Within HSE06 on r2SCAN geometries, an O atom (bonded to 3 In and 1 Zn at 1.98 to 2.30 Å) in indium zinc oxide (amorphous, 1 In per 5 Zn) (no defects, quench #4) (remark: such values missed their lab check; a learned potential made the glass) is found to have a ¹⁷O NMR quadrupolar coupling parameter C_Q of 3.51 MHz. An O atom (bonded to 3 Ga; 3.29 Å from the defect) at an O vacancy with one H 3.6 Å away (charge -1; as H on metal; the missing O was bonded to 2 In and 1 Zn; the metals nearest to the vacant site are Zn at 1.4 Å, Ga at 1.5 Å, In at 2.4 Å, Zn at 2.9 Å and Zn at 3.5 Å) in amorphous InGaZnO4 generated with a cooling rate of 3 K/ps was studied in LAK on r2SCAN geometries (remark: such values missed their lab check; a learned potential made the glass; metals trap two of the electrons, and in HSE06 such forms are almost never as stable as charge +1), where its ¹⁷O NMR quadrupolar coupling parameter C_Q equals 4.66 MHz. An O atom (of a hydroxyl; neighbours Zn at 1.96 Å (which has 5 O), Zn at 2.03 Å (4 O), In at 2.56 Å (4 O); H at 0.974 Å; 0.97 Å from the defect) at interstitial H (charge -1; as a hydroxyl; nearest metals Zn at 2.4 Å, Zn at 2.4 Å, Zn at 2.4 Å, Ga at 2.6 Å and In at 2.7 Å) in amorphous In-Ga-Zn oxide (In:Ga:Zn = 1:3:2) was studied in HSE06 on r2SCAN geometries (remark: such values missed their lab check; a learned potential made the glass; metals trap two of the electrons, and in HSE06 such forms are almost never as stable as charge +1; includes a lasting rearrangement of the glass), where its ¹⁷O NMR quadrupolar coupling parameter C_Q equals -6.35 MHz and its EFG asymmetry parameter η equals 0.67. An O atom (bonded to 2 In, 1 Ga and 1 Zn at 1.83 to 2.22 Å) in amorphous phase of In-Ga-Zn-O with 2:3:1 cation stoichiometry (no defects, quench #8) was studied in HSE06 on r2SCAN geometries (remark: such values missed their lab check; a learned potential made the glass; the sign means little, as η is near 1), where its ¹⁷O NMR quadrupolar coupling parameter C_Q equals 2.44 MHz. Within HSE06 on r2SCAN geometries, an O atom (bonded to 1 In, 1 Ga and 2 Zn at 1.87 to 2.14 Å) (the lower in coupling of 2 such) in amorphous phase of In-Ga-Zn-O with 1:1:4 cation stoichiometry (no defects, quench #5) (remark: such values missed their lab check; a learned potential made the glass) is found to have a ¹⁷O NMR quadrupolar coupling parameter C_Q of -2.64 MHz. An O atom (bonded to 2 In, 1 Ga and 1 Zn; 3.42 Å from the defect) at an O vacancy (charge +2; the missing O was bonded to 2 In and 1 Zn; nearest metals Zn at 2.4 Å, Zn at 2.6 Å, In at 2.7 Å, In at 3.0 Å and In at 3.1 Å) in amorphous phase of In-Ga-Zn-O with 2:1:3 cation stoichiometry was studied in LAK on r2SCAN geometries (remark: such values missed their lab check; a learned potential made the glass), where its ¹⁷O NMR quadrupolar coupling parameter C_Q equals -2.86 MHz. An O atom (bonded to 3 Ga; 2.64 Å from the defect) at an O vacancy holding two H (charge +2; as one H on metal and a hydroxyl; the missing O was bonded to 3 Ga; nearest metals Ga at 1.7 Å, Ga at 2.1 Å, Ga at 2.9 Å, Ga at 3.3 Å and Ga at 3.4 Å) in Ga2O3 with an amorphous structure was studied in LAK on r2SCAN geometries (remark: such values missed their lab check; a learned potential made the glass), where its ¹⁷O NMR quadrupolar coupling parameter C_Q equals 5.01 MHz. Within r²SCAN, an O atom (bonded to 2 In and 2 Zn; 3.86 Å from the defect) at interstitial H (charge -1; as a hydroxyl; nearest metals Zn at 2.3 Å, Zn at 2.4 Å, Zn at 2.4 Å, In at 2.7 Å and Zn at 2.8 Å) in indium zinc oxide (amorphous, 1 In per 3 Zn) (remark: such values missed their lab check; a learned potential made the glass; it may ionize in a larger cell; metals trap two of the electrons, and in HSE06 such forms are almost never as stable as charge +1; includes a lasting rearrangement of the glass) is found to have a ¹⁷O NMR quadrupolar coupling parameter C_Q of 2.89 MHz and an EFG asymmetry parameter η of 0.51. An O atom (bonded to 1 In, 1 Ga and 2 Zn; 2.69 Å from the defect) at an O vacancy holding one H (charge +1; as H on metal; the missing O was bonded to 2 In and 2 Zn; nearest metals Zn at 1.8 Å, In at 2.2 Å, In at 2.2 Å, Zn at 2.9 Å and Zn at 3.5 Å) in amorphous phase of In-Ga-Zn-O with 5:1:3 cation stoichiometry was studied in LAK on r2SCAN geometries (remark: such values missed their lab check; a learned potential made the glass), where its ¹⁷O NMR quadrupolar coupling parameter C_Q equals 1.84 MHz. An O atom (bonded to 1 Ga and 2 Zn; 2.86 Å from the defect) at interstitial H (charge -1; as H on metal; nearest metals Ga at 1.6 Å, Zn at 1.7 Å, Zn at 2.7 Å, Ga at 2.7 Å and Ga at 3.2 Å) in amorphous Ga-Zn oxide (Ga:Zn = 1:1) was studied in LAK on r2SCAN geometries (remark: such values missed their lab check; a learned potential made the glass; usually not the lowest form at this charge; includes a lasting rearrangement of the glass), where its ¹⁷O NMR quadrupolar coupling parameter C_Q equals 4.38 MHz. An O atom (bonded to 2 Ga at 1.82 Å) in indium gallium oxide (amorphous, 1 In per 5 Ga) (no defects, quench #4) was studied in r²SCAN (remark: such values missed their lab check; a learned potential made the glass), where its ¹⁷O NMR quadrupolar coupling parameter C_Q equals -6.38 MHz and its EFG asymmetry parameter η equals 0.76. An O atom (bonded to 2 Ga and 1 Zn; 3.40 Å from the defect) at an O vacancy holding one H (charge +1; as H on metal; the missing O was bonded to 1 Ga and 2 Zn; nearest metals Ga at 1.9 Å, Zn at 1.9 Å, Zn at 2.5 Å, Ga at 3.3 Å and Zn at 3.4 Å) in amorphous In-Ga-Zn oxide (In:Ga:Zn = 1:1:2) was studied in HSE06 on r2SCAN geometries (remark: such values missed their lab check; a learned potential made the glass), where its ¹⁷O NMR quadrupolar coupling parameter C_Q equals 5.01 MHz. An O atom (bonded to 2 Ga and 2 Zn; 2.89 Å from the defect) at an O vacancy with one H 2.8 Å away (charge -1; as H on metal; the missing O was bonded to 3 Ga; the metals nearest to the vacant site are Ga at 1.5 Å, Ga at 1.6 Å, Ga at 2.5 Å, Zn at 3.3 Å and Zn at 3.7 Å) in gallium zinc oxide (amorphous, 1 Ga per 2 Zn) was studied in HSE06 on r2SCAN geometries (remark: such values missed their lab check; a learned potential made the glass; metals trap two of the electrons, and in HSE06 such forms are almost never as stable as charge +1), where its ¹⁷O NMR quadrupolar coupling parameter C_Q equals -3.37 MHz. An O atom (bonded to 2 In and 2 Zn; 3.86 Å from the defect) at interstitial H (charge -1; as H on metal; nearest metals Zn at 1.9 Å, In at 1.9 Å, In at 2.1 Å, In at 3.1 Å and In at 3.2 Å) in amorphous phase of In-Ga-Zn-O with 3:1:1 cation stoichiometry was studied in r²SCAN (remark: such values missed their lab check; a learned potential made the glass; usually not the lowest form at this charge; includes a lasting rearrangement of the glass), where its ¹⁷O NMR quadrupolar coupling parameter C_Q equals 1.51 MHz and its EFG asymmetry parameter η equals 0.61. Within HSE06 on r2SCAN geometries, an O atom (bonded to 2 In, 1 Ga and 1 Zn; 2.76 Å from the defect) at an O vacancy holding two H (charge 0; as two H on metals; the missing O was bonded to 2 In and 1 Zn; nearest metals Zn at 2.0 Å, In at 2.1 Å, Zn at 2.9 Å, In at 3.1 Å and Zn at 3.4 Å) in amorphous phase of In-Ga-Zn-O with 2:1:2 cation stoichiometry (remark: such values missed their lab check; a learned potential made the glass; includes a lasting rearrangement of the glass) is found to have a ¹⁷O NMR quadrupolar coupling parameter C_Q of -2.51 MHz. An O atom (bonded to 3 In and 1 Zn; 3.29 Å from the defect) at an O vacancy holding one H (charge +1; as H on metal; the missing O was bonded to 4 In; nearest metals In at 1.9 Å, In at 2.4 Å, In at 2.4 Å, In at 2.8 Å and Zn at 3.5 Å) in indium zinc oxide (amorphous, 2 In per 1 Zn) was studied in r²SCAN (remark: such values missed their lab check; a learned potential made the glass), where its ¹⁷O NMR quadrupolar coupling parameter C_Q equals 1.73 MHz and its EFG asymmetry parameter η equals 0.68. An O atom (bonded to 2 In and 2 Ga at 1.91 to 2.32 Å) in amorphous In-Ga oxide (In:Ga = 2:1) (defect-free, quenched sample 7) was studied in r²SCAN (remark: such values missed their lab check; a learned potential made the glass), where its ¹⁷O NMR quadrupolar coupling parameter C_Q equals 2.70 MHz and its EFG asymmetry parameter η equals 0.61. An O atom (bonded to 2 In and 2 Zn at 2.01 to 2.20 Å) in amorphous phase of In-Ga-Zn-O with 10:1:1 cation stoichiometry (no defects, quench #6) was studied in HSE06 on r2SCAN geometries (remark: such values missed their lab check; a learned potential made the glass; the sign means little, as η is near 1), where its ¹⁷O NMR quadrupolar coupling parameter C_Q equals -2.70 MHz. Within r²SCAN, an O atom (bonded to 2 In, 1 Ga and 1 Zn at 1.84 to 2.52 Å) in amorphous phase of In-Ga-Zn-O with 4:1:1 cation stoichiometry (no defects, quench #5) (remark: such values missed their lab check; a learned potential made the glass) is found to have a ¹⁷O NMR quadrupolar coupling parameter C_Q of -3.20 MHz and an EFG asymmetry parameter η of 0.71. An O atom (bonded to 3 Ga; 2.86 Å from the defect) at interstitial H (charge -1; as H on metal; nearest metals Zn at 1.6 Å, Ga at 1.7 Å, Ga at 3.0 Å, Ga at 3.1 Å and Ga at 3.6 Å) in amorphous Ga-Zn oxide (Ga:Zn = 5:1) was studied in r²SCAN (remark: such values missed their lab check; a learned potential made the glass; usually not the lowest form at this charge), where its ¹⁷O NMR quadrupolar coupling parameter C_Q equals 5.56 MHz and its EFG asymmetry parameter η equals 0.36. Within r²SCAN, an O atom (bonded to 1 Ga and 3 Zn; 3.71 Å from the defect) at an O vacancy with one H 3.6 Å away (charge -1; as H on metal; the missing O was bonded to 4 Zn; the metals nearest to the vacant site are Zn at 1.6 Å, In at 1.6 Å, Zn at 1.9 Å, Zn at 3.3 Å and Zn at 3.5 Å) in amorphous phase of In-Ga-Zn-O with 1:3:6 cation stoichiometry (remark: such values missed their lab check; a learned potential made the glass; metals trap two of the electrons, and in HSE06 such forms are almost never as stable as charge +1) is found to have a ¹⁷O NMR quadrupolar coupling parameter C_Q of 2.51 MHz and an EFG asymmetry parameter η of 0.70. Within r²SCAN, an O atom (bonded to 1 In and 3 Ga; 3.18 Å from the defect) at interstitial H (charge -1; as H on metal; nearest metals In at 1.9 Å, In at 2.0 Å, Ga at 3.2 Å, Ga at 3.2 Å and In at 3.5 Å) in indium gallium oxide (amorphous, 1 In per 2 Ga) (remark: such values missed their lab check; a learned potential made the glass; usually not the lowest form at this charge; includes a lasting rearrangement of the glass) is found to have a ¹⁷O NMR quadrupolar coupling parameter C_Q of 1.71 MHz and an EFG asymmetry parameter η of 0.52. Within HSE06 on r2SCAN geometries, an O atom (bonded to 4 Zn; 2.83 Å from the defect) at interstitial H (charge +1; as a hydroxyl; nearest metals Zn at 2.5 Å, In at 2.6 Å, Zn at 2.6 Å, Zn at 2.6 Å and In at 3.0 Å) in amorphous In-Zn oxide (In:Zn = 1:2) (remark: such values missed their lab check; a learned potential made the glass; includes a lasting rearrangement of the glass) is found to have a ¹⁷O NMR quadrupolar coupling parameter C_Q of 1.82 MHz. An O atom (bonded to 1 Ga and 3 Zn; 2.51 Å from the defect) at interstitial H (charge -1; as H on metal; nearest metals Zn at 1.6 Å, Zn at 1.8 Å, Zn at 3.0 Å, Zn at 3.0 Å and Zn at 3.2 Å) in gallium zinc oxide (amorphous, 1 Ga per 5 Zn) was studied in HSE06 on r2SCAN geometries (remark: such values missed their lab check; a learned potential made the glass; usually not the lowest form at this charge; the sign means little, as η is near 1), where its ¹⁷O NMR quadrupolar coupling parameter C_Q equals -1.97 MHz. An O atom (bonded to 2 In and 1 Ga; 2.53 Å from the defect) at an O vacancy with one H 2.7 Å away (charge -1; as H on metal; the missing O was bonded to 1 In, 1 Ga and 1 Zn; the metals nearest to the vacant site are Zn at 1.8 Å, In at 1.8 Å, In at 2.8 Å, In at 2.9 Å and Ga at 3.1 Å) in amorphous phase of In-Ga-Zn-O with 4:2:3 cation stoichiometry was studied in HSE06 on r2SCAN geometries (remark: such values missed their lab check; a learned potential made the glass; metals trap two of the electrons, and in HSE06 such forms are almost never as stable as charge +1), where its ¹⁷O NMR quadrupolar coupling parameter C_Q equals 4.98 MHz. An O atom (neighbours Zn at 1.97 Å (which has 4 O), Zn at 1.97 Å (4 O), Zn at 2.03 Å (5 O), In at 2.26 Å (6 O); 3.99 Å from the defect) at an O vacancy holding one H (charge -1; as H on metal; the missing O was bonded to 4 In; nearest metals In at 1.5 Å, In at 2.1 Å, In at 2.2 Å, In at 2.5 Å and Zn at 3.7 Å) in amorphous phase of In-Ga-Zn-O with 5:1:6 cation stoichiometry was studied in LAK on r2SCAN geometries (remark: such values missed their lab check; a learned potential made the glass; it may ionize in a larger cell; metals trap two of the electrons, and in HSE06 such forms are almost never as stable as charge +1; the sign means little, as η is near 1), where its ¹⁷O NMR quadrupolar coupling parameter C_Q equals 1.76 MHz and its EFG asymmetry parameter η equals 0.99. An O atom (bonded to 3 In and 1 Zn; 2.69 Å from the defect) at two interstitial H from a split H2 (charge 0; as one H on metal and a hydroxyl; the metals nearest to either H are In at 1.8 Å, Zn at 2.3 Å, Zn at 2.4 Å, In at 2.8 Å and In at 2.8 Å) in indium zinc oxide (amorphous, 5 In per 1 Zn) was studied in HSE06 on r2SCAN geometries (remark: such values missed their lab check; a learned potential made the glass; the sign means little, as η is near 1), where its ¹⁷O NMR quadrupolar coupling parameter C_Q equals -2.62 MHz. Within HSE06 on r2SCAN geometries, an O atom (neighbours Zn at 1.94 Å (which has 3 O), Zn at 2.00 Å (4 O), In at 2.21 Å (6 O), In at 2.25 Å (6 O); 2.89 Å from the defect) at an O vacancy holding two H (charge 0; as two H on metals; the missing O was bonded to 3 In; nearest metals In at 1.9 Å, In at 2.3 Å, In at 2.4 Å, Zn at 3.2 Å and Zn at 3.3 Å) in indium zinc oxide (amorphous, 1 In per 1 Zn) (remark: such values missed their lab check; a learned potential made the glass; includes a lasting rearrangement of the glass) is found to have a ¹⁷O NMR quadrupolar coupling parameter C_Q of 1.38 MHz and an EFG asymmetry parameter η of 0.85. Within HSE06 on r2SCAN geometries, an O atom (bonded to 2 Ga and 1 Zn; 3.10 Å from the defect) at interstitial H (charge -1; as a hydroxyl; nearest metals Zn at 2.4 Å, Zn at 2.6 Å, Ga at 2.7 Å, In at 2.7 Å and In at 3.0 Å) in amorphous phase of In-Ga-Zn-O with 3:2:1 cation stoichiometry (remark: such values missed their lab check; a learned potential made the glass; metals trap two of the electrons, and in HSE06 such forms are almost never as stable as charge +1; includes a lasting rearrangement of the glass) is found to have a ¹⁷O NMR quadrupolar coupling parameter C_Q of 5.81 MHz. An O atom (bonded to 4 In at 2.09 to 2.41 Å) in indium gallium oxide (amorphous, 3 In per 1 Ga) (no defects, quench #8) was studied in r²SCAN (remark: such values missed their lab check; a learned potential made the glass; the sign means little, as η is near 1), where its ¹⁷O NMR quadrupolar coupling parameter C_Q equals 3.03 MHz and its EFG asymmetry parameter η equals 0.93. An O atom (bonded to 3 Ga; 3.98 Å from the defect) at interstitial H (charge -1; as H on metal; nearest metals Zn at 1.6 Å, Zn at 1.7 Å, Zn at 2.8 Å, Ga at 3.0 Å and Zn at 3.1 Å) in amorphous Ga-Zn oxide (Ga:Zn = 2:1) was studied in LAK on r2SCAN geometries (remark: such values missed their lab check; a learned potential made the glass; usually not the lowest form at this charge), where its ¹⁷O NMR quadrupolar coupling parameter C_Q equals 4.17 MHz.